1. HfZrC2 in R-3m, (10-10) facet, t_film = 3.8 Å: PBEsol surface energy σ 3.02 J m⁻²
2. Na3WMo2O6 in C2/m, (100) facet, t_film = 5.1 Å: r²SCAN+D3(BJ)-ATM (remark: doubtful: it includes the strain energy of another functional's geometry) surface energy σ 2.01 J m⁻²